Simulation summary

LiAl$_{16}$Te$_8$S$_{16}$ (Cm, monoclinic) / DFT (r2SCAN) (remark: the magnetic order is undecided) / largest site-resolved magnetic moment: 0.11 Bohr magnetons / spontaneous magnetization: 0.01 T
KRh6Ga4Te2 (P4/mmm) / r2SCAN+rVV10 (remark: the magnetic order is undecided) / largest site-resolved magnetic moment: 0.08 Bohr magnetons / spontaneous magnetization: 0.02 T / absolute value of the spin polarization at E$_F$: 39 % / energy by which FM order is favored over the best competing order: 0.0 meV per magnetic atom